First-principles data

polar orthorhombic (Pca21) HfO2 with Mo on 6.25% of the cation sites and compensating vacancies on 3.12% of the cation sites (stress-free, one quasi-random Hf29Mo2O64 cell) was studied in r²SCAN (remark: not checked against measurements), where its computed energy gap (counting any defect levels) equals 2.04 eV. Within DD-PBE0 on r2SCAN+rVV10 geometries, perovskite CaTiO3 with 2 Y for Ca and 2 Al for Ti in 8 formula units (one quasi-random cell, stress-free, space group P1) (remark: not checked against measurements) is found to have a computed energy gap of 4.08 eV. Within HSE06 on r2SCAN+rVV10 geometries, wz-Al0.75Sc0.25N with a cation-site La concentration of 2.08% (0 GPa, one Al35Sc12LaN48 quasirandom supercell, spatially uniform +P to −P switching through P6_3/mmc) is found to have a computed energy gap (at the transition state) of 3.02 eV. Within HSE06 on r2SCAN+rVV10 geometries, wurtzite GaN with Mg on 25% of the cation sites and Si on 25% of the cation sites (stress-free, one quasi-random Ga24Mg12Si12N48 cell, uniform polarization reversal through the layered hexagonal structure) is found to have a computed energy gap (at the transition state) of 2.81 eV. Within HSE06 on r2SCAN+rVV10 geometries, rutile-structured TiO2 with Be-for-Ti and F-for-O substitutions (1 and 2, respectively, per 8-f.u. supercell) (minimum-energy configuration among those examined, no residual stress, sp. gr. Cm) (remark: not checked against measurements) is found to have a computed energy gap of 3.80 eV. Ca and Si co-doped wurtzite GaN (16.7% and 16.7% of cation sites, respectively) ((0001) film, +2% biaxial strain, one Ga32Ca8Si8N48 SQS) was studied in LDA (remark: the same calculation in HSE06 missed its lab check), where its computed energy gap (counting any defect levels) equals 1.45 eV. Within HSE06 on r2SCAN+rVV10 geometries, ZrO2:(Nb,N) in the polar Pca2₁ phase, 3.12% cation-site Nb and 1.56% anion-site N (fully relaxed, one Zr31NbO63N SQS, lowest unconstrained polarization switching pathway found for 32 f.u.) is found to have a computed energy gap (at the transition state) of 4.75 eV. Within HSE, lanthanum- and cerium-doped Pca2_1 ZrO2 with the two dopants on 12.5% and 6.25% of the cation sites respectively and 3.12% of the O sites vacant for charge compensation (unstressed, disorder represented by a single Zr26La4Ce2O62 quasirandom cell) (remark: not checked against measurements; the polar phase is strongly distorted) is found to have a computed energy gap (counting any defect levels) of 3.62 eV. Within DD-PBE0 on r2SCAN+rVV10 geometries, a coherent rutile TiO2/GeO2 multilayer with periodic (001) stacking (1 and 1 cation planes in turn, stress-free, space group Cmmm) (remark: not checked against measurements) is found to have a computed energy gap of 2.87 eV. Within HSE, polar Pca2₁ HfO2 containing Y on 6.25% of cation sites together with compensating O-site vacancies on 1.56% of O sites (unstressed, disorder represented by a single Hf30Y2O63 quasirandom cell) (remark: not checked against measurements) is found to have a computed energy gap (counting any defect levels) of 5.03 eV. a (001) superlattice composed of the perovskites SrTiO3 and SrHfO3 (layers alternately 1 and 1 cation planes thick, stress-free, Pc space group) was studied in HSE06 on r2SCAN+rVV10 geometries (remark: not checked against measurements; its symmetry isn't settled), where its computed energy gap equals 4.02 eV. Within HSE06 on r2SCAN+rVV10 geometries, polar orthorhombic (Pca21) Hf0.5Zr0.5O2 with B on 6.25% of the cation sites and compensating vacancies on 1.56% of the O sites (stress-free, one quasi-random Hf15Zr15B2O63 cell, uniform polarization reversal through the tetragonal structure) (remark: the tetragonal structure is distorted) is found to have a computed energy gap (at the transition state) of 5.65 eV. HfO2:(Nb,N) in the polar Pca2₁ phase, 6.25% cation-site Nb and 3.12% anion-site N (unstressed, a single quasi-random Hf30Nb2O62N2 supercell, uniform P reversal in which polar and spacer layers trade places) was studied in HSE06 on r2SCAN+rVV10 geometries, where its computed energy gap (at the transition state) equals 4.87 eV. Within rev-vdW-DF2, the AbA BaB AbA configuration of a WSe2/MoSe2/WSe2 heterostack (bottom → top) (stacking listed bottom to top, anions in uppercase, layers strained to a common in-plane lattice constant) (remark: not checked against measurements) is found to have a computed energy gap of 1.07 eV. Within HSE06 on r2SCAN+rVV10 geometries, wz-GaN with a cation-site In concentration of 16.7% (fully relaxed, one Ga40In8N48 SQS, lowest unconstrained polarization switching pathway found for 48 f.u.) is found to have a computed energy gap (at the transition state) of 2.54 eV. t-Hf0.5Zr0.5O2 (space group P42/nmc) with 12.5% Mo on the cation sublattice and 6.25% compensating cation vacancies per cation site (unstressed, disorder represented by a single Zr14Hf12Mo4O64 quasirandom cell) was studied in LDA (remark: not checked against measurements; the tetragonal cell is distorted, and is tetragonal only on average), where its computed energy gap (counting any defect levels) equals 2.10 eV. polar Pca2₁ HfO2 containing Ba on 6.25% of cation sites together with compensating O-site vacancies on 3.12% of O sites (unstressed, disorder represented by a single Hf30Ba2O62 quasirandom cell) was studied in HSE (remark: not checked against measurements), where its computed energy gap (counting any defect levels) equals 5.46 eV. the tetragonal polymorph of ZrO2 (P42/nmc) with titanium replacing 6.25% of the host cations (on a (111) polar-phase template at -2% epitaxial strain, in its own energetically favored orientation, one Zr30Ti2O64 quasirandom configuration) was studied in HSE06 on r2SCAN+rVV10 geometries (remark: not checked against measurements), where its computed energy gap (counting any defect levels) equals 5.12 eV. yttrium- and cerium-doped Pca2_1 Hf0.5Zr0.5O2 with the two dopants on 12.5% and 6.25% of the cation sites respectively and 3.12% of the O sites vacant for charge compensation (zero stress, single Hf13Zr13Y4Ce2O62 SQS, homogeneous polarization switching via Pbcm, O ions crossing the cation planes) was studied in HSE06 on r2SCAN+rVV10 geometries (remark: the polar phase is strongly distorted; a more distorted form of the stress-free polar phase is lower), where its computed energy gap (at the transition state) equals 3.71 eV. rutile-structured TiO2 with Y-for-Ti and F-for-O substitutions (1 and 1, respectively, per 16-f.u. supercell) (minimum-energy configuration among those examined, no residual stress, sp. gr. Cm) was studied in HSE06 on r2SCAN+rVV10 geometries (remark: not checked against measurements; the rutile cell can't hold a distortion that may lower it), where its computed energy gap equals 3.47 eV. Within HSE, Mg and Zr co-doped wurtzite AlN (8.33% and 8.33% of cation sites, respectively) (unstressed, disorder represented by a single Al40Mg4Zr4N48 quasirandom cell) (remark: this method missed its lab check) is found to have a computed energy gap (counting any defect levels) of 3.80 eV. rock salt Al0.75Sc0.25N with B on 2.08% of the cation sites (stress-free, one quasi-random Al35Sc12BN48 cell) was studied in HSE06 on r2SCAN+rVV10 geometries (remark: this method missed its lab check), where its computed energy gap (counting any defect levels) equals 3.02 eV. Within HSE06 on r2SCAN+rVV10 geometries, wz-Al0.67Sc0.33N with a cation-site Gd concentration of 8.33% (unstressed, disorder represented by a single Al28Sc16Gd4N48 quasirandom cell) (remark: this method missed its lab check; 4f levels left out) is found to have a computed energy gap (counting any defect levels) of 4.22 eV. oxygen-deficient ferroelectric o-phase HfO2 (Pca2_1), uncompensated, O-site vacancy fraction 1.56% ((111) film under +2% biaxial epitaxial strain, Hf32O63 cell) was studied in HSE06 on r2SCAN+rVV10 geometries (remark: not checked against measurements), where its computed energy gap (counting any defect levels) equals 2.64 eV.